Computed values

According to DFT (PBEsol), AlRu2Sn (No. 123) has an aggregate compressional wave velocity V_P of 6.102 km/s, a speed of sound (shear waves, polycrystal) of 3.393 km/s and a Debye temperature (elastic) of 459.2 K.
According to DFT (PBEsol), InPd9Sn2 (No. 164) has an aggregate compressional wave velocity V_P of 4.662 km/s, a speed of sound (shear waves, polycrystal) of 2.188 km/s and a Debye temperature (elastic) of 293.0 K.
According to PET-OMAD-S+D3(BJ) (machine-learned potential), Mg6O8Zr (No. 225) has an aggregate compressional wave velocity V_P of 8.216 km/s, a speed of sound (shear waves, polycrystal) of 4.983 km/s and a Debye temperature (elastic) of 754.5 K.
At the DFT (PBEsol) level, Ba3Hf3P4Sb2 (No. 2) shows an aggregate compressional wave velocity V_P of 4.016 km/s, a speed of sound (shear waves, polycrystal) of 2.234 km/s and a Debye temperature (elastic) of 250.3 K.